Formula, Symmetry, Method, Result
monoclinic TlCaF5, C2/c, DFT (r2SCAN), calculated minimum vertical band gap in the presence of SOC 4.02 eV
orthorhombic Ba2NbO4, Pnma, DFT (r2SCAN), mean atoms-in-molecules (AIM) basin volume for Ba 24.5 Å3; mean atoms-in-molecules (AIM) basin volume for Nb 16.4 Å3; mean atoms-in-molecules (AIM) basin volume for O 15.8 Å3
tetragonal La2HfRh4Ge3, P-4m2, DFT (r2SCAN), incompressibility 137 GPa
cubic Ti4FeNi, F-43m, DFT (r2SCAN), ΔEf -0.21 eV atom⁻¹
rhombohedral Cs2Y7CBr18, R-3, r2SCAN+rVV10, magnetization M 0.04 μB/atom
Ta3InC, Cmcm, DFT (r2SCAN), ε′(633 nm) 3.3; absorptive part ε2 of the complex permittivity for 633 nm light 22
C6H4BrNO, P21/c, r2SCAN+rVV10, abs(CQ) for N 4.72 MHz; highest nuclear quadrupole resonance frequency of nitrogen 3.81 MHz; electric field gradient Vzz at Br 71.5 ×10²¹ V/m²; Br-site field-gradient asymmetry parameter 0.12; abs(CQ) for Br 534 MHz; highest nuclear quadrupole resonance frequency of bromine 268 MHz
tetragonal WCrNi14, P4/mmm, DFT (r2SCAN), N_5d(EF) of W in states/(eV·W atom) 0.55; N_3d(EF) of Cr in states/(eV·Cr atom) 1.08; N_3d(EF) of Ni in states/(eV·Ni atom) 1.13